In experiments on Zr2InN (P63/mmc), the density is 7.53 g/cm³ (hexagonal, X-ray density). Within r²SCAN, Zr2InN (space group P63/mmc) is found to have a density of 7.39 g cm⁻³, a formation energy with respect to competing phases of -18 meV atom⁻¹, an energy of cohesion of 5.86 eV atom⁻¹ and a total DOS at the Fermi energy of 0.40 per eV per atom. Lu2WO6 (space group P2/c) was studied in r²SCAN, where its elongation ratio of the Wulff shape equals 1.03, its equilibrium crystal shape (ECS) flatness equals 1.05, its fractional area of the dominant set of symmetry-equivalent faces on the Wulff polyhedron equals 42 %, its weighted surface energy of the Wulff shape equals 1.079 J/m^2, its energy of formation of a 5 nm nanocrystal equals -3.174 eV atom⁻¹ and its sphericity of the equilibrium crystal shape equals 0.89.